Computed values

Calculations on a substitutional Tc impurity at the Ti site in rutile TiO2 (P42/mnm) (charge -1, spin 1, about D2h symmetry, nucleus: Ti with 6 O at 1.93 to 1.99 Å, 3.58 Å from the atom with the most spin, mean of 4 alike) with DD-PBE0 on HSE06 geometries (remark: hardly checked against measurements for such a metal; the orbital term is left out, and may be large) yield an axial component of the ⁴⁷Ti hyperfine tensor, (A∥ − a_iso)/2 of -0.29 MHz.
Calculations on one He atom in amorphous GeO2 (at one cell's bottleneck, in a ring of 7 Ge and 7 O atoms, centred 1.95 Å from the nearest atom of the undisturbed glass, closest contact He to O 2.32 Å) with r2SCAN+rVV10 (remark: not checked against measurements; a learned potential made the glass) yield an ETS − E_gas for permeation (TS: highest point of the easiest path through the glass, gas: free-gas reference state) of 0.42 eV, an ETS − E_min for diffusion (TS: highest point of the easiest path through the glass, min: lowest-energy site) of 0.45 eV and a zero-point energy correction to the permeation barrier of 0.05 eV.
Calculations on the aqueous cleavage of the Nb-N bond of NbO(OH)2-NHNbO(OH)2 (a cluster model of the oxidised surface of a nitride of Nb) by acid hydrolysis with H3O⁺ (3 further explicit waters, etchant at 1 mol/L, hydrolysis) with r2SCAN-D4/SMD//B3LYP-D4 (remark: this method missed its lab check; the change with temperature is unreliable; the metal has fewer neighbors than in many solids, so may react far more easily than its film; the metal may hold too few waters; ωB97M-V's barriers on metals are below measured ones; forms with a further bridge, which can be much lower, were left out) yield a log10 of the per-bond transition state theory rate in s⁻¹ at 80 °C in 1 M etchant of 9.3 and a log10 of the per-bond transition state theory rate in s⁻¹ at 160 °C in 1 M etchant of 10.2.
Calculations on the gas-phase protolysis Rh(EtCp)(chd) + HCl → Rh(chd)Cl + EtCpH (EtCpH: 1-ethylcyclopentadiene, chd: 1,3-cyclohexadiene) with PW6B95-D3(BJ)//ωB97X-D3(BJ) (remark: the same calculation in ωB97M-V missed its lab check on transition metals' reaction enthalpies) yield a reaction enthalpy ΔHr (298 K) of 88.9 kJ mol⁻¹.
With r2SCAN on HSE06 geometries, we obtain for Au on Mg's site in MgO (Fm-3m) (charge 0, spin 1/2, about D4h symmetry, nucleus: Mg with 6 O at 1.93 to 2.13 Å, 4.3 Å from the atom with the most spin, mean of 2 alike) a CQ(²⁵Mg) of -11.2 MHz and an atomic spin population (Voronoi partitioning) of -0.001 electrons.
With DFT-PBEsol, we obtain for perovskite CaTiO3 with 2 Bi for Ca and 1 Ca vacancy in 8 formula units (lowest arrangement found, stress-free, space group Pm, pseudocubic axes a ≤ b ≤ c) (remark: not checked against measurements) a cell length a of 3.814 Å, a lattice constant b of 3.817 Å, a unit cell parameter c of 3.836 Å and a cell volume divided by the number of formula units of 55.83 Å^3.
With r2SCAN ΔSCF, we obtain for an O atom (of a hydroxyl; neighbours Ga at 1.89 Å (which has 4 O), In at 2.33 Å (6 O), In at 2.35 Å (6 O); H at 1.003 Å; 1.0 Å from the defect) at interstitial H (charge +1; as a hydroxyl; nearest metals Ga at 2.3 Å, In at 2.4 Å, Ga at 2.6 Å, In at 3.0 Å and In at 3.4 Å) in a-InGaO (In:Ga = 2:1) (remark: a learned potential made the glass; without the cell's charged background, about 0.2 eV higher per unit of positive charge) an oxygen 1s core-level binding energy minus its mean value in the film without defects of 1.48 eV.
With optB88-vdW//rev-vdW-DF2, we obtain for Si3H8 adsorbed on Si-terminated IrSi(011) (axes b < a < c) precovered with 7.6 Cl per nm² (supercell area of 1.57 nm²) (remark: the same calculation in rev-vdW-DF2 missed its lab check on clean surfaces; an adsorbed state may be short-lived; it may split as it lands; it binds differently on the clean surface) an E_ads − E_ads(clean surface), positive if weaker of 0.11 eV.
With hybrid DFT (HSE06), we obtain for an added O atom (bonded to 3 Ga at 1.91 to 1.93 Å; 1.2 Å into the Al0.25Ga0.75N from the interface at the N face (000-1) of Al0.25Ga0.75N) at an N dangling bond (backed by three Ga) with O in place of the N (charge 0; 1.2 Å into the Al0.25Ga0.75N from the interface at the N face (000-1) of Al0.25Ga0.75N) in a stack of Al0.25Ga0.75N(0001) with an overlayer of Al2O3 (remark: one small model of the interface; the glass has partly ordered) a ground-state intrinsic atomic orbital (IAO) charge on the oxygen atom of -0.74 e.
With r2SCAN on HSE06 geometries, we obtain for C on P's site next to C on P's site in zinc-blende InP (F-43m) (charge +1, spin 1/2, about Cs symmetry, nucleus: C with 1 C at 1.26 Å and 3 In at 2.34 to 2.57 Å, part of the defect, 5.12 Å from the atom with the most spin) (remark: this charge is never the stable one; in a test radical the isotropic part was over 25% off the all-electron value) an isotropic ¹³C hyperfine coupling constant of -1.05 MHz and a ¹³C anisotropic hyperfine parameter b (A∥ = a + 2b) of -0.04 MHz.
With DFT-PBEsol, we obtain for La substituting for Hf at the (100) twin boundary in monoclinic HfO2 (charge -1, one solute atom per 1.10 nm²) (remark: not checked against measurements; no finite-size charge correction) a segregation energy at the most stable site, relative to a substitutional site in bulk HfO2 (negative = favorable segregation) of -0.11 eV.
Calculations on ZnSe (F-43m) with 6.25% of the Zn atoms replaced by Li (1.4×10²¹ cm⁻³) (periodically repeated neutral dopants, lattice constants fixed at the undoped r2SCAN values, no SOC) with TASK on r2SCAN geometries (remark: not checked against measurements) yield a number of mobile holes per impurity atom of 1.
With LAK on r2SCAN geometries, we obtain for an H atom (neighbours Zn at 1.87 Å (which has 3 O), In at 2.00 Å (5 O); nearest O at 2.38 and 2.55 Å) at an O vacancy with one H 2.1 Å away (charge -1; as H on metal; the missing O was bonded to 2 In and 2 Zn; the metals nearest to the vacant site are In at 1.4 Å, Zn at 2.2 Å, Zn at 2.6 Å, Zn at 2.7 Å and In at 2.7 Å) in amorphous In-Ga-Zn oxide (In:Ga:Zn = 5:1:6) (remark: such values missed their lab check, which had only other elements; a learned potential made the glass; the structure isn't a minimum in HSE06; it may ionize in a larger cell; metals trap two of the electrons, and in HSE06 such forms are almost never as stable as charge +1) a C_Q (e²qQ/h) of ²H of 0.040 MHz and an electric-field-gradient (EFG) asymmetry η of 0.11.
With r2SCAN+rVV10, we obtain for a loss peak (mostly the Si-H stretch of SiH bonded to three Si) in the infrared difference spectrum (after less before, reacting groups only, field normal to the surface, 20 cm-1 line width) of the step Ge2H6(g) → GeH3* + GeH3* (at two bonded surface atoms (bare Ge and bare Ge)) on H-terminated Si(110) (apart from the reaction site) (1.3 nm² surface cell) (remark: the product may have lower forms) a harmonic frequency ω of 2141 cm-1.
With DD-r2SCAN, we obtain for a H interstitial defect in cubic CaF2 (Fm-3m) (spin-polarized, total moment 1 μB at charge state 0 and 0 μB at charge state -1) (remark: one charge is never the lowest (negative U); such barriers missed their lab check, and real ones can be far lower) a classical electron-capture energy barrier from the crossing of the configuration-coordinate curves, initial charge 0 of 0.72 eV and a Marcus-theory energy barrier to electron capture, initial charge 0 of 0.68 eV.
With DFT (r2SCAN), we obtain for an O atom (bonded to 3 Ga; 2.73 Å from the defect) at an O vacancy holding two H (charge 0; as two H on metals; the missing O was bonded to 3 Ga; nearest metals Ga at 1.7 Å, Ga at 2.1 Å, Ga at 2.9 Å, Ga at 3.2 Å and Ga at 3.5 Å) in a-Ga2O3 (remark: not checked against measurements; a learned potential made the glass; with the core hole its sign may differ) a ΔEB(O 1s, initial state) with respect to the pristine-film O average of 0.27 eV and an initial-state O 1s core-level shift (CLS) from the same atom's binding energy in the pristine structure of 0.35 eV.
With hybrid DFT (HSE06), we obtain for the complex formed by an O-site vacancy and a substitutional Ti impurity at the Hf site in tetragonal HfSiO4 (I41/amd) (charge -2, spin 1, about Cs symmetry, nucleus: Ti with 6 O at 2.21 to 2.55 Å, part of the defect and with the most spin) (remark: transition-metal guests' couplings missed their lab check; much of the isotropic part may be the PAW potential's error; the orbital term is left out, and may be large) a ⁴⁷Ti Fermi contact term a_iso of 36.8 MHz.
With HSE06 ΔSCF on r2SCAN geometries, we obtain for an O atom (neighbours Ga at 1.86 Å (which has 5 O), Ga at 1.90 Å (4 O), Zn at 2.03 Å (5 O); 2.73 Å from the defect) at interstitial H (charge -1; as H on metal; nearest metals Ga at 1.6 Å, Ga at 1.8 Å, Ga at 2.8 Å, In at 3.0 Å and Ga at 3.2 Å) in amorphous In-Ga-Zn oxide (In:Ga:Zn = 1:2:1) (remark: not checked against measurements; a learned potential made the glass; usually not the lowest form at this charge; without the cell's charged background, about 0.2 eV higher per unit of positive charge) an oxygen 1s core-level binding energy minus its mean value in the film without defects of -0.60 eV.
With ωB97M-V/SMD//B3LYP-D4, we obtain for the aqueous cleavage of the Ga-N bond of [Ga(OH)3-NH2]⁻ (a cluster model of GaN in an alkali) by F⁻ (3 further explicit waters, etchant at 1 mol/L, a path on which the metal first binds the new group) (remark: this method missed its lab check; the change with temperature is unreliable; continuum solvation is poor at so high a charge; the metal has fewer neighbors than in many solids, so may react far more easily than its film; the metal may hold too few waters; ωB97M-V's barriers on metals are below measured ones) a Gibbs free energy barrier at 80 °C (largest rise from the reactants or any preceding minimum) of 52.3 kJ mol⁻¹ and a log10 of the per-bond transition state theory rate in s⁻¹ at 80 °C in 1 M etchant of 5.1.
Calculations on AlCpI2 adsorbed on Al/Cu-terminated η2-CuAl(001) (axes b < c < a) with rev-vdW-DF2 (remark: an adsorbate's ring lies on the surface, and has nearly left its metal) yield a smallest bond length between Al of the adsorbate and Cu of the surface of 2.37 Å, a shortest bond from adsorbate Al to surface Al of 3.03 Å, a smallest bond length between C of the adsorbate and Al of the surface of 2.11 Å, a smallest bond length between I of the adsorbate and Al of the surface of 2.86 Å, a largest C-C bond length inside the adsorbate of 1.57 Å and an intramolecular Al–C bond length of the adsorbed species of 1.98 Å.
Calculations on the complex formed by a C self-interstitial and C on the Si site in 4H-SiC (P63mc) (lowest-energy structure taken separately for each charge) with DD-r2SCAN (remark: the spin is unsure; not checked against measurements) yield an algebraically smallest eigenvalue of Pij, the elastic dipole tensor, in the 0 charge state (positive if the crystal expands) of -11.2 eV, a second-largest principal component of the elastic dipole tensor for charge state 0 (positive if the defect expands the lattice) of -4.6 eV and a P1 in the 0 charge state (elastic dipole principal values ordered P1 ≥ P2 ≥ P3, positive for dilatation of the crystal) of 22.0 eV.
With DFT-PBEsol, we obtain for the band of the antisymmetric Si-N stretch of N bonded to Hf and two Si (one mode per cell) at the reacting site before the step N-H* + N-Hf(NH2)3* → (N)2Hf(NH2)2* + NH3 (earlier: HfCl4 binds at N-H and loses Cl as HCl, then NH3 replaces the grafted group's Cl with NH2, releasing HCl (three times)) on β-Si3N4(0001) with NH2 and NH coverages of 6.0 and 6.0 nm⁻² (1.5 nm² surface cell) (remark: not checked against measurements; rough, from few k-points) an infrared band strength per cell, summed over the two in-plane axes of 850 km/mol.
Calculations on substitutional aluminum (Al_Ga) with additional fluorine near the a-HfO2/a-InGaZnO4 heterointerface (z = 1.0 Å into amorphous InGaZnO4, with z = 0 at interface 1) with HISS (remark: one site in one model; the passivant doesn't stay bonded at the defect; includes a wider rearrangement of the stack; not checked against measurements) yield a binding energy of F relative to a free F atom (positive if bound), charge state 0 before and after binding of 2.09 eV, a F binding energy with EF at the valence band edge of a-InGaZnO4 (free-atom reference, positive = bound) of 5.06 eV and a F binding energy with EF at midgap of a-InGaZnO4 (free-atom reference, positive = bound) of 3.28 eV.
Calculations on an O atom (bonded to 2 In, 1 Ga and 1 Zn; 3.82 Å from the defect) at interstitial H (charge -1; as a hydroxyl; nearest metals Zn at 2.6 Å, In at 2.8 Å, Ga at 2.8 Å, In at 2.8 Å and Zn at 2.9 Å) in a-InGaZnO (In:Ga:Zn = 3:1:2) with HSE06 on r2SCAN geometries (remark: such values missed their lab check; a learned potential made the glass; it may ionize in a larger cell; metals trap two of the electrons, and in HSE06 such forms are almost never as stable as charge +1) yield a ¹⁷O quadrupole coupling C_Q (eQV_zz/h) of 4.56 MHz.
Calculations on Si-terminated HfSi(210) (lattice constants b < c < a) with adsorbed HBr with rev-vdW-DF2 (remark: this method missed its lab check) yield an E_ads (negative if bound) of -0.60 eV.
With ωB97M-V/SMD//B3LYP-D4, we obtain for Ge-H bond cleavage in GeH2(SiH3)-H (SiGe cluster model) by aqueous NH2O⁻ (associative pathway, 3 additional explicit waters, etchant concentration 1 mol/L) (remark: this method missed its lab check; in ωB97M-V/SMD it lies below a neighboring minimum, so is no barrier from that side) a G_rel of the 1st TS (forming Ge–O bond, 25 °C, zero at separated reactants) of 75.4 kJ mol⁻¹.
Calculations on decomposition of adsorbed SiFN(CH3)2 to adsorbed N(CH3)2 and adsorbed SiF on Si/Ti-terminated Ti5Si3(0001) with optB88-vdW//rev-vdW-DF2 (remark: not checked against measurements; the program warned about an electronic state) yield a reaction energy at infinite separation of the adsorbed species of 0.33 eV.
With transition-state theory on rev-vdW-DF2//r2SCAN+rVV10, we obtain for the etch step (*Ge)SiH(OH)2 + HF(g) → *GeH + SiHF(OH)2(g) (HF breaking the last Si-Ge back bond) on Ge(111), with one H on each top Ge atom (1.25 nm² cell) (remark: r2SCAN+rVV10 missed its lab check on barriers) a decadic logarithm of the barrier-crossing frequency per vacant site in s⁻¹ from the gas at 1 Torr and 25 °C of -11.9, a decadic logarithm of the barrier-crossing frequency per vacant site in s⁻¹ from the gas at 1 Torr and 250 °C of -5.7, a decadic logarithm of the barrier-crossing frequency per vacant site in s⁻¹ from the gas at 1 Torr and 600 °C of -2.3, a log10(k/s⁻¹) for barrier crossing from the adsorbed state at 25 °C of -8.3, a log10(k/s⁻¹) for barrier crossing from the adsorbed state at 250 °C of 0.7 and a log10(k/s⁻¹) for barrier crossing from the adsorbed state at 600 °C of 5.5.
With DFT (r2SCAN), we obtain for a substitutional Sc impurity at the B site in cubic BN (charge 0, atom: N with 3 B at 1.51 Å and 1 Sc at 1.89 Å, 1.9 Å from the defect) a ground-state partial charge on nitrogen from Bader analysis of -2.11 e and a shift in the QTAIM atomic charge of N from its value in the defect-free crystal of 0.08 e.
With DFT (r2SCAN), we obtain for an O atom (bonded to 2 Ga and 1 Zn; 3.30 Å from the defect) at an O vacancy holding two H (charge 0; as two H on metals; the missing O was bonded to 1 Ga and 3 Zn; nearest metals Ga at 1.8 Å, Zn at 2.1 Å, Zn at 2.2 Å, Zn at 3.1 Å and Zn at 3.2 Å) in a-GaZnO (Ga:Zn = 1:2) (remark: such values missed their lab check; a learned potential made the glass; includes a lasting rearrangement of the glass) a ¹⁷O quadrupole coupling C_Q (eQV_zz/h) of 6.10 MHz and an electric-field-gradient (EFG) asymmetry η of 0.14.
With LAK on r2SCAN geometries, we obtain for ZnSe (space group F-43m) doped with 6.9×10²⁰ cm⁻³ In occupying 3.12% of the Zn sublattice (periodically repeated neutral dopants, lattice constants fixed at the undoped r2SCAN values, no SOC) (remark: not checked against measurements; its carriers are neither clearly free nor bound) a mean energy of the majority-spin In s level in the conduction band (above the valence band edge) of 2.43 eV, a bottom of the majority-spin In s level in the conduction band (above the valence band edge) of 2.12 eV, a top of the majority-spin In s level in the conduction band (above the valence band edge) of 2.49 eV, a filling of the majority-spin In s level in the conduction band of 96 % and a share on In of the majority-spin In s level in the conduction band of 38 %.
With rev-vdW-DF2, we obtain for the band of the O-H stretch of weakly hydrogen-bonded OH bonded to Si (the lower in wavenumber of 2 such; 2 modes per cell) at the reacting site before the step O-H* + SiMe3(NMe2) → O-SiMe3* + HNMe2 on hydroxylated (101) face of α-cristobalite SiO2 with 4.9 OH nm⁻² present as single silanols (1.6 nm² surface cell) a mean length of the bonds involved in the stretch of 0.981 Å.